1. Al1 Si1 Sr1 Zn2 [I4mm]: PBEsol bulk modulus 66 GPa
2. Ag1 Nb6 Pt1 [Pm-3], Au replacing Ag, substitution level 1/4: r2SCAN average DOS within approximately ±0.4 eV of the Fermi level 1.025 states/eV per atom
3. Co2 Ni1 Pt6 [Fmmm], (010) surface, t_film = 22.5 Å: MACE-MPA-0 (machine-learned potential) surface energy 1.68 J m-2
4. Co1 Mg1 Sc2 [P4/mmm], Zr replacing Sc, substitution level 1/16: PBEsol+DMFT max. long-lived d moment (PM state) 0.497 μB, instantaneous d-shell moment (maximum over sites) 1.485 μB
5. chalcopyrite CuTlS2, neutral Tl on the S site, 32-atom simulation cell, with respect to the elemental phases: PET-MAD-S 1.6+D3(BJ) (machine-learned potential) E_f 1.12 eV
6. Mg6 O8 Ti1 [Fm-3m], neutral native Ti interstitial, 30-atom simulation cell: r2SCAN (remark: doubtful) calculated largest gap near EF 3.391 eV, calculated gap between the highest occupied and lowest unoccupied levels 0.536 eV
7. Cu3 Ni1 [Pmmn], (001) surface, t_film = 12.9 Å: HSE12s (remark: doubtful) average DOS within approximately ±0.2 eV of the Fermi level 0.252 states/eV per atom
8. O8 Pd3 Zn2 [C2/m]: r2SCAN (remark: doubtful) heat of formation -0.87 eV per atom